Computed values

| compound | space group | method | ΔE relative to I4̄m2 [meV atom⁻¹] |
|---|---|---|---|
| TiGeO₄ | P2₁/c, No. 14 | rigid-ion Morse (force field) | -37.62 |
| ZrSnO4 | Cmmm | rigid-ion Morse (force field) | -111.0 |